Crystal  Space group  Case  Theory  Result
Ca$_{2}$CuInO$_{3}$S  P4/nmm  -  r2SCAN meta-GGA  energy at which optical absorption first reaches 10 per micrometre 3.159 eV; reflectance R at λ = 589 nm 17.08 %; refractive index at 589 nm 2.402; extinction coefficient k at 589 nm 0.113; refractive index at 193 nm 2.527; extinction coefficient k at 193 nm 1.250
Cu$_{2}$CdHfSe$_{4}$  I$\bar{4}$2m  uniaxial strain ∥ [001]: -1%  DFT (PBEsol)  cell volume per atom 24 Å^3/atom
C4Cl3CoO4Ge  R3  on the lattice of C4Cl3CoO4Si  PBEsol+DMFT  largest lasting magnetic moment of any d shell in the paramagnetic regime 0.032 μ_B; largest instantaneous d-shell magnetic moment 1.281 μ_B
KAlSe2  I-42d  at 8 GPa  GW (G₀W₀@r2SCAN)  calculated band-gap energy 4.5 eV
Cu$_{2}$HgSiSe$_{4}$  I$\bar{4}$2m  -  HSE06 hybrid DFT  cell volume per atom 23 Å^3/atom
Zn$_{3}$SeTe$_{2}$  C2/c  -  DFT (PBEsol)  cell volume per atom 21 Å^3/atom
K$_{2}$NaLiPbO$_{4}$  Cm  -  DFT (PBEsol)  effective mass of electrons 0.40 m0
AuCuBi$_{2}$O$_{2}$Se$_{2}$  P$\bar{4}$m2  -  MACE-MPA-0 (machine-learned potential)  cell volume per atom 19 Å^3/atom